First-principles data

1. WZr2C [P63/mmc]: PET-OMat-S (machine-learned potential) V/N 16.5 Å³ per atom
2. Rh8Eu3C6 [Fmmm]: PBE+U V/N 13.7 Å³ per atom